DFT results

Calculations on Ti2ScN2 (space group C2/m) with r2SCAN yield an atomic volume of 12.1 A^3/atom.